First-principles data

r2SCAN+rVV10 predicts that ordered BiSbS1.5Te1.5 in R-3m has a theoretical band gap of 0.0 eV.